First-principles data

1. CO bound to the (001) face of NaF: PBE-D3 d(adsorbate–site) 2.77 angstrom, vacuum level shift 0.048 eV
2. RaBaO<sub>2</sub> (Pmmn, #59): DFT (r2SCAN) heat of formation -2.64 eV atom⁻¹
3. boron-doped silicon with a dopant concentration of 10^20 cm⁻³, grown at 1200 °C under a hydrogen partial pressure of 10^−4 bar: HSE (25% exact exchange in Si, 33% in Ge) acceptor level E<sub>A</sub> 0.0283 eV
4. DyCoAl<sub>4</sub>Si<sub>2</sub> (P4/mmm, #123): DFT (r2SCAN) (remark: 4f moments left out) magnetic moment per atom 0.00 μ_B/atom
5. BeAl<sub>2</sub>Te<sub>4</sub> (I-4, #82), (100) slab: HSE06, with the vacuum from r2SCAN+rVV10 ionization potential from the HSE06 hybrid functional 6.14 eV, hybrid-functional (HSE06) electron affinity at the most stable facet 3.88 eV
6. Ni<sub>31</sub>Ge<sub>6</sub>Si<sub>6</sub> (P321, #150): DFT-PBEsol ρ<sub>calc</sub> 8.56 g/cc, Fermi-level density of states 0.65 per eV per atom
7. Li2HfI6 (R-3): r2SCAN+rVV10 volume per atom 34.0 Å3/atom
8. Ba<sub>3</sub>Al<sub>2</sub>Si<sub>2</sub> (Immm, #71): r2SCAN+rVV10 magnetic moment per atom 0.00 μ_B/atom
9. PbTaF<sub>7</sub> (P-1, #2): hybrid DFT (HSE06) computed E<sub>g</sub> (direct) 6.58 eV
10. LaCoNi<sub>3</sub>Zn (P-6m2, #187): DFT (r2SCAN) ρ<sub>calc</sub> 8.22 g/cc, E<sub>compound</sub> − E<sub>competing</sub> phases 74 meV atom⁻¹, atomisation energy per atom 4.21 eV atom⁻¹, Fermi-level density of states 0.62 per eV per atom
11. Rh<sub>3</sub>Zn<sub>2</sub>Ge (Cmmm, #65): DFT (r2SCAN) heat of formation -0.56 eV atom⁻¹
12. Cu<sub>2</sub>Al<sub>3</sub>Ge (R3m, #160): DFT (r2SCAN) volume per atom 15.7 Å3/atom
13. germanium monoselenide (GeSe) (P6<sub>3</sub>mc, #186): r2SCAN+rVV10 heat of formation -0.12 eV atom⁻¹; vs measured: GeSe (Pnma): formation enthalpy -50.3 kJ/mol (298.15 K)
14. YBiV<sub>2</sub>O<sub>8</sub> (I-4m2, #119): GLLB-SC computed difference between the direct and fundamental band gaps (GLLB-SC) 0.26 eV
15. Rh(111) (ε = −2%, T = 320 °C, p = 10000 Pa): RPBE minimum exchange energy with the second layer 0.00 eV, O + H reaction barrier 1.17 eV, activation energy for OH + H 0.78 eV
16. Sr<sub>2</sub>Rh<sub>3</sub>Ge (R-3m, #166): DFT (r2SCAN) ρ<sub>calc</sub> 8.11 g/cc, E<sub>compound</sub> − E<sub>competing</sub> phases 9 meV atom⁻¹, atomisation energy per atom 4.48 eV atom⁻¹, Fermi-level density of states 0.49 per eV per atom
17. SrZn2P2 (P-3m1): DFT (r2SCAN) volume per atom 20.5 Å3/atom
18. indium tellurate (In<sub>2</sub>TeO<sub>6</sub>) (P4<sub>2</sub>/mnm, #136): r2SCAN+rVV10 ρ<sub>calc</sub> 6.82 g/cc, E<sub>compound</sub> − E<sub>competing</sub> phases 24 meV atom⁻¹, atomisation energy per atom 4.39 eV atom⁻¹
19. Pt<sub>2</sub>AuGa (P2/m, #10), (101) slab: DFT (r2SCAN) surface energy σ 1.25 J m-2
20. Cs5GdO4 (I-4): DFT (r2SCAN) (remark: the magnetic order is undecided) magnetic moment per atom 0.70 μ_B/atom
21. PuMg<sub>2</sub>Ni<sub>2</sub> (Pmmn, #59): DFT (r2SCAN) ρ<sub>calc</sub> 7.31 g/cc, E<sub>compound</sub> − E<sub>competing</sub> phases 99 meV atom⁻¹, atomisation energy per atom 3.28 eV atom⁻¹, Fermi-level density of states 0.76 per eV per atom
22. BaBr2·2H2O (I4mm): DFT (r2SCAN) magnetic moment per atom 0.00 μ_B/atom
23. CsBaInSe<sub>3</sub> (Cmcm, #63), (010) slab: r2SCAN+rVV10 surface energy σ 0.23 J m-2
24. Pr<sub>4</sub>Ir<sub>6</sub>Ge<sub>10</sub>H (P1, #1), spin-unpolarized: DFT (r2SCAN) volume per atom 17.9 Å3/atom